DFT results

Formula	Symmetry	System	Functional	Theoretical band gap [eV]	observed
Ca3Ag2F8	No. 10	(1 0 0) face, film 13.3 angstroms in thickness	HSE03+SOC	3.41	-
Hf6ZnSn2	No. 189	(10-10) face, film 6.6 angstroms in thickness	HSE	0.00	-
ordered Hf0.4Zr0.6N	No. 139	(0 0 1) face, film 11.3 angstroms in thickness	HSE	0.00	-
Mg2Rh3In	No. 123	(1 1 0) face, film 6.6 angstroms in thickness	HSE	0.00	-
Sc3Ru2Al	No. 123	(1 1 0) face, film 9.1 angstroms in thickness	HSE	0.00	-
rock-salt PbTe	-	(1 1 0) face, film 13.7 angstroms in thickness	PBE0@PBE	1.92	bulk PbTe (Fm-3m): band gap 0.31 eV (direct)
ordered BeGe0.5Si0.5AsP	No. 1	-	SCAN0	2.17	-
MgSn4Te5	No. 166	(11-20) face, film 8.8 angstroms in thickness	HSE	1.37	-
Ba4Te3Se	Im-3m	-	HSE	1.59	-
ordered In1.5Ga0.5S3	No. 1	-	TASK	2.51	-
Y2Fe2Ga	No. 10	-	HSEsol	0.00	-
NbGe	-	(001) film, about 10 Å thick, with Ti for the outermost Nb	HSE	0.00	-
CaYAuSn	No. 216	(1 1 0) face, film 7.8 angstroms in thickness	GGA-PBEsol	0.00	-
La3CrAl3Ge2	No. 189	-	r²SCAN	0.00	-
ordered Hf2Fe2IrRhAl1.5In0.5	No. 42	-	HSE12	1.35	-
Al2NP	No. 8	(0 1 0) face, film 3.5 angstroms in thickness	HISS	4.03	-
MgLaPt4Al2	No. 166	(11-20) face, film 6.4 angstroms in thickness	HSE	0.00	-
Ba2Sr3SnS6	C2	-	DFT-LDA	2.10	-
FeBi2	No. 140	(1 0 1) face, film 8.7 angstroms in thickness	HSE12	0.00	-
Ga4AlAsSb4	Cm	(010) surface, 6.4 Å film	HISS	0.80	-
Zr2CoNiGe2	No. 115	-	r²SCAN	0.00	-
SrYAuSe3	-	(010)-oriented slab, thickness ≈ 8 Å, indices referred to the ordered cell, S substituted for the outermost Se	HISS+SOC	3.12	-
CsScS2	No. 194	(11-20) face, film 7.7 angstroms in thickness	HSE	3.23	-
Cr2Pt6B	-	(111)-oriented slab, thickness ≈ 14 Å, indices referred to the ordered cell, V substituted for the outermost Cr	PBEsol+DMFT	0.00	-
PbFCl-type NdSF	-	-	HSE	2.08	optical gap 2.6 eV (tetragonal, PbFCl type, diffuse reflectance)
Mg2YNi	-	(001)-oriented slab, thickness ≈ 12 Å, indices referred to the ordered cell, Zn substituted for the outermost Mg	HSE	0.00	-
ordered In0.6Al0.3Ga0.1P	No. 5	-	GW (G0W0 from PBE)	1.80	-
BaNiSn	No. 198	(1 1 0) face, film 9.7 angstroms in thickness	HSE	0.00	-
FeCo2B	-	(010)-oriented slab, thickness of about 10 Å, with substitution of the outermost Co by Mn	HSE	0.00	-
Hf2ZrSiC4	P3m1	(11-20) surface, 8.7 Å film	r²SCAN	1.07	-
In2Ga3PAs4	Imm2	-	HSE	0.94	-
MoAlGe	No. 42	-	vdW-DF3-opt2	0.00	-